| formula | space group | case | theory | remark | result |
|---|---|---|---|---|---|
| AuCuF6 | #148 | - | PBE0 | doubtful | calculated minimum vertical band gap 1.381 eV |
| Sn2Sr | #62 | - | PET-OMAD-S (machine-learned potential) | - | elastic-constant Debye temperature T_D 155.3 K |
| O6SSrZr | #149 | - | evGW0@r²SCAN | - | calculated VBM–CBM gap 4.7 eV |
| Mg5O6Zn | #187 | -1% biaxial strain parallel to (11-20) | PBEsol | without LO-TO splitting | highest optical phonon frequency at Γ 636 cm⁻¹ |